Simulation summary

Formula; Symmetry; Case; Method; Remark; Result
dissociative ionization of gaseous AlH2I into AlHI + H⁺ + 2 e⁻ by electron impact; -; -; ωB97M-V//ωB97X-D3(BJ); not checked against measurements; minimum energy thermochemically required for the reaction at 0 K 16.99 eV
zinc oxide (ZnO); No. 186; wurtzite structure, in tension along [0001], other stresses relaxed; r²SCAN; -; "separation of the zinc–oxygen neighbours most extended by the load at 0% applied tensile strain 1.982 angstrom; separation of the zinc–oxygen neighbours most extended by the load at 1% applied tensile strain 1.984 angstrom; separation of the zinc–oxygen neighbours most extended by the load at 2.5% applied tensile strain 1.989 angstrom; separation of the zinc–oxygen neighbours most extended by the load at 5% applied tensile strain 1.999 angstrom; separation of the zinc–oxygen neighbours most extended by the load at 7.5% applied tensile strain 2.016 angstrom; separation of the zinc–oxygen neighbours most extended by the load at 10% applied tensile strain 2.042 angstrom"
InGaZnO4; P2/m; N on O's site next to a vacancy of O, with its cations ordered, on the O site with 2 Ga + 2 Zn neighbours at a mean 1.99 Å and the O site with 2 Ga + 2 Zn neighbours at a mean 1.99 Å, net spin 1 μB at charge +2 and 0 μB at charge +1, in a metastable form at charge +2; r²SCAN; "the pair isn't bound at some charges; one charge would lose its carrier to a band; from an extrapolated curve; such values missed their lab check"; "Franck–Condon shift d_FC in charge state +2, from the geometry of charge state +1 0.57 eV; Huang–Rhys factor on the q = +2 potential energy surface, starting from the q = +1 structure 16"
Pca2₁ ZrO2 with 3.12% Ca on cation sites, compensated by vacancies on 1.56% of O sites; -; clamped to the polar phase's (111) plane at +2% biaxial strain, in its own lowest orientation, one quasi-random Zr31CaO63 cell; LDA; not checked against measurements; "minimum pseudocubic lattice parameter 5.063 angstrom; intermediate pseudocubic lattice parameter 5.079 angstrom; pseudocubic long-axis length 5.251 angstrom"
Ca-Ga compound CaGa2; No. 194; r2SCAN structure; HSE06; -; "a-axis ρ₀λ figure of merit in the constant-mean-free-path approximation 69.1 ×10⁻¹⁶ Ω m²; ρ₀λ product along c (constant mean free path approximation) 139 ×10⁻¹⁶ Ω m²; ρλ product (constant mean free path, from the direction-averaged conductivity) 83.0 ×10⁻¹⁶ Ω m²"
the gas-phase abstraction SiHF3 + H → SiF3 + H2; -; -; ωB97M-V//ωB97X-D3(BJ); -; "Eckart-barrier tunneling enhancement factor at the highest saddle point at 100 °C 3.4; Eckart-barrier tunneling enhancement factor at the highest saddle point at 200 °C 2.1; Eckart-barrier tunneling enhancement factor at the highest saddle point at 300 °C 1.7; Eckart-barrier tunneling enhancement factor at the highest saddle point at 400 °C 1.5"
clean TiN(100) surface; -; "reaction MoCp2H2 → MoH2(C5H5)* + C5H5* (MoCp2H2 = bis(cyclopentadienyl)dihydridomolybdenum) at a full inhibitor layer of bis(dimethylamino)dimethylsilane (bound by SiMe2(NMe2)2 → SiC4H12N* + C2H6N*; 1.1 per nm²), 1.78 nm² cell, gas at 10 Pa"; transition-state theory on optB88-vdW//r2SCAN+rVV10; "not checked against measurements; with estimated vibrations"; "base-10 logarithm of the reverse rate coefficient in s⁻¹ at 250 °C -2.9; log10 of the reactive sticking probability at 250 °C -19.6"
Ti:HfO2 in the non-polar Pbcn phase, 37.5% Ti on cation sites; -; stress-free, one quasi-random Hf20Ti12O64 cell; LDA; not checked against measurements; "minimum pseudocubic lattice parameter 4.751 angstrom; intermediate pseudocubic lattice parameter 5.026 angstrom; pseudocubic long-axis length 5.572 angstrom"
CH3CH(ads) → CH3C(ads) + H(ads) on Si-terminated NiSi2(111); -; -; harmonic transition-state theory on rev-vdW-DF2; this method missed its lab check on barriers; "log10 of the forward rate constant in s⁻¹ at 200 °C -1.9; log10 of the forward rate constant in s⁻¹ at 300 °C 0.7; log10 of the forward rate constant in s⁻¹ at 400 °C 2.6; base-10 logarithm of the per-site reverse rate constant in s⁻¹ at 300 °C and unit coverages 4.8"
C49 HfSi2; No. 63; -; RPBE + Boltzmann transport; the same calculation in r2SCAN missed its lab check; "ρ_a(295 K), phonon-limited 15.4 uOhm cm; electrical resistivity due to phonon scattering at 295 K, current along b 40.4 uOhm cm; phonon-limited electrical resistivity along c at 295 K 13.1 uOhm cm; direction-averaged phonon-limited resistivity at 295 K 18.1 uOhm cm"
amorphous InGaZn4O7 with an amorphous Al2O3 overlayer; -; model's 6 Al atoms bonded to six O in the amorphous Al2O3 in a stack; PBEsol on HSE06 geometries; "atoms' shifts narrowly missed their lab check; one small model of the interface; the frozen core made Al's shifts 12% off in test molecules"; "avg. initial-state Al 2p CLS vs. mean BE in the a-Al2O3 interior 0.01 eV; minimum Al 2p binding-energy shift in the initial-state approximation, referenced to the mean line inside the amorphous Al2O3 layer -0.36 eV; highest initial-state Al 2p CLS from the average line in the interior of the amorphous Al2O3 0.65 eV"
dissociative ionization of gaseous NbF4 into NbF3 + F⁺ + 2 e⁻ by electron impact; -; -; r2SCAN-D4//ωB97X-D3(BJ); "not checked against measurements; a ground state's spin is unsure"; minimum energy thermochemically required for the reaction at 0 K 23.35 eV
gaseous Zr(SH)2; -; name: bis(sulfanyl)zirconium; B2GP-PLYP-D3(BJ)//ωB97X-D3(BJ); "not checked against measurements; a ground state's spin is unsure; spin-contaminated"; EA (vertical) 1.22 eV
CoCp(CO)2 adsorbed on Si(100)-(2×1), with one Cl on each dimer atom; -; coverage 0.85 per nm², intact; r2SCAN+rVV10; -; "deformation energy of the substrate 0.00 eV; molecular deformation energy on adsorption 0.00 eV; interaction energy of adsorbate and substrate frozen in their adsorbed geometries -0.43 eV; E_c^nl contribution to E_ads -0.30 eV"
C2H4 adsorbed on Ir(111), with a quarter layer of O in fcc hollows (2×2); -; coverage 0.98 per nm², intact; vdW-DF2; not checked against measurements; adsorption energy E_ads (negative = exothermic) -0.60 eV
aqueous-phase Si–N bond breaking by H3PO4 in silicon nitride modeled by the Si(NH2)2F-NH2 cluster; -; 3 further explicit waters, etchant at 1 mol/L, associative path; r2SCAN-D4/SMD//B3LYP-D4; this method missed its lab check; "G_rel of the 3rd intermediate (adduct, T = 25 °C, zero at isolated reactants) -63.1 kJ mol⁻¹; ΔG of adduct intermediate IM4 with respect to the separate reactants at 25 °C -91.2 kJ mol⁻¹; ΔG(TS5) vs. separated reactants (3 H transfers, 25 °C) -89.5 kJ mol⁻¹; ΔG(INT5, adduct) at 25 °C relative to separated reactants -130.9 kJ mol⁻¹; free energy of the sixth transition state (Si-N bond breaking) relative to the isolated reactants at 25 °C -87.3 kJ mol⁻¹; relative free energy of the product complex (PC) at 25 °C, with the sum of the isolated reactants set to zero -130.6 kJ mol⁻¹"
CoCp(CO)2 adsorbed on chlorinated monoclinic HfO2(-111), with 2.3 terminal Cl and 6.9 bridging Cl per nm²; -; coverage 0.76 per nm², intact; RPBE-D3//r2SCAN+rVV10; not checked against measurements; adsorption energy E_ads (negative = exothermic) -0.52 eV
gaseous CrO2Cl(NH2)⁺; -; doublet, cation of: amidochlorodioxochromium; ωB97X-D3(BJ); -; "Cr–O interatomic distance (central atom to ligand) 1.522 angstrom; r(Cr-Cl) 2.060 angstrom; r(Cr-N) 1.971 angstrom; θ_Cl-Cr-N 107 deg; θ_Cl-Cr-O 114 deg; θ_N-Cr-O 105 deg"
ferroelectric Pca2_1 Hf0.5Zr0.5O2(001) film sandwiched between Ti-terminated TiN(111) electrodes under short-circuit conditions; -; 8 cation planes thick, ordered alloy, rock-salt TiN strained to fit the film, abrupt single-domain model, polarization counted from cubic fluorite, with 1/2 O added for each outermost cation at its top interface, polarized away from the top interface; LDA on r2SCAN+rVV10 geometries; "not checked against measurements; the film became distorted at an interface; the reference film became distorted at an interface; includes any change in the interface's reconstruction"; energy relative to the stoichiometric interface (O2 reference at 0 K, uncorrected) -5.86 eV per O added
C; No. 227; Ru_C, net spin 1 μB at charge +1 and 0 μB at charge 0; HSE06; such barriers missed their lab check, and real ones can be far lower; "classical hole capture barrier at charge 0 from the configuration coordinate diagram 0.01 eV; nonradiative hole capture barrier in the Marcus approximation, charge state 0 before capture 0.01 eV"
aqueous-phase scission of the indium–nitrogen bond in InCl2(H2O)-NH2 (a molecular model for InN) by HBr; -; 3 further explicit waters, etchant at 1 mol/L, its parts already together, a path on which the metal first binds the new group; ωB97M-V/C-PCM//B3LYP-D4; "this method missed its lab check; the change with temperature is unreliable; the metal has fewer neighbors than in many solids, so may react far more easily than its film; the metal may hold too few waters; ωB97M-V's barriers on metals are below measured ones"; base-10 logarithm of the per-bond Eyring rate in s⁻¹ at 80 °C and a pre-associated etchant concentration of 1 mol L⁻¹ 4.9
aqueous [VO2F3]²⁻; -; trigonal bipyramidal, singlet; B3LYP-D4/C-PCM with no outer waters; -; "ZPVE 30.6 kJ mol⁻¹; coordination number of V 5"
O_i in a-In-Ga-Zn-O (In:Ga:Zn = 1:4:1); -; at a site where it rests at charge 0 as a peroxide ion, with O bonded to Ga at 1.91 Å, Zn at 1.94 Å, and O bonded to Ga at 1.86 Å, In at 2.26 Å; HISS; "a learned potential made the glass; not checked against measurements, and a related check on crystals missed; one site in one model; includes a lasting rearrangement of the glass"; "(0/−2) CTL below the CBM 1.69 eV; (0/−2) CTL above the VBM 2.25 eV"
clean Si(001)-2×1 with a single Ge atom at the nearest non-bonded equivalent surface site; -; reaction SiH4(g) → SiH3* + H* (dissociative adsorption) at the two atoms of one dimer (bare Si and bare Si), 2.36 nm² cell; r2SCAN+rVV10; not checked against measurements; "E_ads before reaction (negative = bound) -0.43 eV; product energy referenced to the separated reactants -2.25 eV"
SiH3OC(CH3)(CHC(CH3)(O))(a) fragmentation to acac(a) + SiH3(a) on (011)-oriented, Si-terminated RhSi (MnP type, axes chosen so that b < a < c); -; acac: acetylacetonate; r2SCAN+rVV10//rev-vdW-DF2; "not checked against measurements; a lower, chelated state may have been missed"; ΔE_rxn (species adsorbed separately) -0.85 eV
gas-phase ion-pair dissociation e⁻ + RhF2Cl → RhFCl⁺ + F⁻ + e⁻; -; -; B2GP-PLYP-D3(BJ)//ωB97X-D3(BJ); "not checked against measurements; a ground state's spin is unsure"; minimum energy thermochemically required for the reaction at 0 K 9.96 eV
Mo; Im-3m; Mn on Mo's site at the 1/2⟨111⟩ screw dislocation, Burgers vector 1/2⟨111⟩, line along ⟨111⟩, one defect per 8.1 Å of line; PBEsol; -; "Mn nearest-neighbour distance at the dislocation core 2.59 angstrom; Löwdin charge on Mn at the dislocation core 0.40 e; Hirshfeld μ(Mn), core site 2.02 μ_B; distance from the dislocation core center to the most stable site 1.6 angstrom; ΔV/V (Voronoi) of its most favorable site in the clean core 3.3 %"
otherwise H-passivated Ge(001)-2×1 surface; -; reaction GeH4(g) → GeH3* + H* (dissociative adsorption) at the two atoms of one dimer (bare Ge and bare Ge), 2.56 nm² cell; RPBE//r2SCAN+rVV10; r2SCAN+rVV10 missed its lab check on barriers; "activation barrier relative to the adsorbed state 0.52 eV; transition-state energy relative to the separated reactants 0.70 eV; E_a,rev 1.80 eV; overall energy barrier (largest rise from any state to a later one) 0.70 eV"
w-AlN; -; (V_N + H_i) complex, charge -1, spin 1/2, about C1 symmetry, nucleus: Al with 4 N at 1.87 to 1.89 Å, 3.08 Å from the atom with the most spin; r2SCAN on HSE06 geometries; -; "²⁷Al nuclear quadrupole coupling constant (NQCC) 0.90 MHz; Voronoi atomic spin population ρ 0.010 electrons"
O-deficient site (V_O) with added N close to the a-HfO2/a-InGaZn4O7 interface; -; 0.6 Å into the amorphous InGaZn4O7 from interface 1; HISS; "one site in one model; a nearby site is lower; a lower state of another sort isn't counted; includes a wider rearrangement of the stack; a lower structure may be missing; its depth differs with its charge; not checked against measurements"; "binding energy with respect to atomic N (positive = exothermic binding), q = +2 → +2 1.95 eV; energy released on binding a free N atom, with the Fermi level at the valence-band maximum of amorphous InGaZn4O7 1.95 eV; nitrogen binding energy (positive when bound, relative to the free atom) for a midgap Fermi level in amorphous InGaZn4O7 1.95 eV"
amorphous Si3N4 with 4.3 NH2 and 4.3 NH per nm²; -; thiophene adsorbed, 1.16 nm² cell; optB88-vdW//r2SCAN+rVV10; "not checked against measurements; one patch of a glass that a learned potential made; the slab has a lower form"; molecular adsorption energy (negative if bound) -0.62 eV
wz-AlN:Ca,Sn with 8.33% Ca and 8.33% Sn as percentages of all cation sites; -; stress-free, one quasi-random Al40Ca4Sn4N48 cell, single domain; r2SCAN+rVV10; -; "frozen-ion piezoelectric stress coefficient e33 -0.43 C/m²; e33, ionic part 1.94 C/m²; unrelaxed-ion elastic constant C33 425 GPa"